{"formula": "Tl2CoMnO6", "sg": "P2_1/c, no. 14", "xc": "r2SCAN+U", "mass per unit volume [g cm⁻³]": 9.22, "energy above the convex hull of competing phases [meV per atom]": 29}
{"formula": "In3Se4", "sg": "Fd-3m, no. 227", "xc": "r2SCAN meta-GGA", "mass per unit volume [g cm⁻³]": 5.65, "energy above the convex hull of competing phases [meV per atom]": 68, "cohesion energy [eV per atom]": 3.09, "D(E_F) [per eV per atom]": 0.31}
{"formula": "Ba3AlN3", "sg": "P2_1/c, no. 14", "xc": "r2SCAN meta-GGA", "mass per unit volume [g cm⁻³]": 5.80, "energy above the convex hull of competing phases [meV per atom]": 57, "cohesion energy [eV per atom]": 4.33}
{"formula": "kyawthuite (bismuth antimonate)", "xc": "r2SCAN meta-GGA", "mass per unit volume [g cm⁻³]": 8.31, "energy above the convex hull of competing phases [meV per atom]": -73, "cohesion energy [eV per atom]": 4.21}
{"formula": "TiV2Pt6", "sg": "Immm, no. 71", "xc": "r2SCAN meta-GGA", "mass per unit volume [g cm⁻³]": 16.48, "energy above the convex hull of competing phases [meV per atom]": 44, "cohesion energy [eV per atom]": 6.07, "D(E_F) [per eV per atom]": 0.62}
{"formula": "CuBe3Al2", "sg": "P6_3/mmc, no. 194", "xc": "r2SCAN meta-GGA", "mass per unit volume [g cm⁻³]": 3.69, "energy above the convex hull of competing phases [meV per atom]": 34, "cohesion energy [eV per atom]": 3.82, "D(E_F) [per eV per atom]": 0.20}
{"formula": "TiNiGe", "sg": "Pnma, no. 62", "xc": "r2SCAN meta-GGA", "mass per unit volume [g cm⁻³]": 7.23, "energy above the convex hull of competing phases [meV per atom]": 48, "cohesion energy [eV per atom]": 5.11, "D(E_F) [per eV per atom]": 0.12, "lab value": "density = 7.11 g/cm³ (NiTiSi type, 293 K, X-ray density, X-ray diffraction)"}
{"formula": "LiPd2Ga", "sg": "P4/mmm, no. 123", "xc": "r2SCAN meta-GGA", "mass per unit volume [g cm⁻³]": 8.84, "energy above the convex hull of competing phases [meV per atom]": 27, "cohesion energy [eV per atom]": 3.83, "D(E_F) [per eV per atom]": 0.20}
{"formula": "Na3Ca4(PO4)3(TeO3)", "sg": "P63", "xc": "r2SCAN+rVV10", "mass per unit volume [g cm⁻³]": 3.40, "energy above the convex hull of competing phases [meV per atom]": 1, "cohesion energy [eV per atom]": 5.40}
{"formula": "CdGeSb2Te4I2", "sg": "P-3m1, no. 164", "xc": "r2SCAN meta-GGA", "mass per unit volume [g cm⁻³]": 5.78, "energy above the convex hull of competing phases [meV per atom]": 15, "cohesion energy [eV per atom]": 2.45}
{"formula": "BiVO4 (bismuth vanadium tetraoxide)", "sg": "P2_1/c, no. 14", "xc": "r2SCAN+U", "mass per unit volume [g cm⁻³]": 6.28, "energy above the convex hull of competing phases [meV per atom]": 16, "lab value": "BiVO4 (pucherite, Pbcn): density = 6.63 g/cm³ (calculated from unit cell, X-ray)"}
{"formula": "stannite Cu2HgSiTe4", "sg": "I-42m", "xc": "r2SCAN+rVV10", "mass per unit volume [g cm⁻³]": 6.53, "energy above the convex hull of competing phases [meV per atom]": 0, "cohesion energy [eV per atom]": 3.11, "lab value": "density = 6.551 g/cm³ (stannite, 300 K, X-ray)"}
{"formula": "Fe2Co", "sg": "P4/mmm", "xc": "r2SCAN meta-GGA", "mass per unit volume [g cm⁻³]": 8.26, "energy above the convex hull of competing phases [meV per atom]": 5, "cohesion energy [eV per atom]": 4.85, "D(E_F) [per eV per atom]": 0.45}
{"formula": "RuOsTe2S2", "sg": "Pc", "xc": "optB86b-vdW", "mass per unit volume [g cm⁻³]": 9.11, "energy above the convex hull of competing phases [meV per atom]": 92}
{"formula": "AgBi8Cu7O8S8", "sg": "P-4m2, no. 115", "xc": "r2SCAN+rVV10", "mass per unit volume [g cm⁻³]": 8.44, "energy above the convex hull of competing phases [meV per atom]": 9, "cohesion energy [eV per atom]": 3.92}
{"formula": "Co3RuB4", "sg": "Pm, no. 6", "xc": "r2SCAN meta-GGA", "mass per unit volume [g cm⁻³]": 8.16, "energy above the convex hull of competing phases [meV per atom]": 65, "cohesion energy [eV per atom]": 5.89, "D(E_F) [per eV per atom]": 0.39}
{"formula": "TaAs", "sg": "P-6m2", "xc": "r2SCAN meta-GGA", "mass per unit volume [g cm⁻³]": 12.24, "energy above the convex hull of competing phases [meV per atom]": -53, "cohesion energy [eV per atom]": 6.05, "D(E_F) [per eV per atom]": 0.14}
{"formula": "GaGe4As", "sg": "P3m1, no. 156", "xc": "r2SCAN meta-GGA", "mass per unit volume [g cm⁻³]": 5.26, "energy above the convex hull of competing phases [meV per atom]": 29, "cohesion energy [eV per atom]": 3.66}
{"formula": "CoAl2BO6", "sg": "Pnma, no. 62", "case": "spin-restricted", "xc": "r2SCAN+U", "mass per unit volume [g cm⁻³]": 4.42}
{"formula": "Tl2RhIrS4", "sg": "R-3m", "xc": "r2SCAN+rVV10", "mass per unit volume [g cm⁻³]": 8.61, "energy above the convex hull of competing phases [meV per atom]": 38, "cohesion energy [eV per atom]": 4.29, "D(E_F) [per eV per atom]": 0.16}
{"formula": "Mg2Pb", "sg": "P42/mnm", "xc": "HSE06 hybrid DFT", "mass per unit volume [g cm⁻³]": 4.57, "energy above the convex hull of competing phases [meV per atom]": 214, "lab value": "Mg2Pb (antifluorite, Fm-3m): density = 5.1 g/cm³"}
{"formula": "NaH (sodium hydride)", "sg": "P6_3/mmc, no. 194", "xc": "r2SCAN meta-GGA", "mass per unit volume [g cm⁻³]": 1.43, "energy above the convex hull of competing phases [meV per atom]": 45, "cohesion energy [eV per atom]": 1.95, "lab value": "NaH (Fm-3m): cohesive energy = 1.98 eV per atom; NaH (rock-salt, Fm-3m): density = 1.396 g/cm³"}
{"formula": "Ho3Ni2TaO9", "sg": "P2_1/c, no. 14", "xc": "r2SCAN+U", "mass per unit volume [g cm⁻³]": 9.07}
{"formula": "SmMg3Bi", "sg": "P4/nmm, no. 129", "xc": "DFT (PBEsol)", "mass per unit volume [g cm⁻³]": 5.71, "D(E_F) [per eV per atom]": 0.60}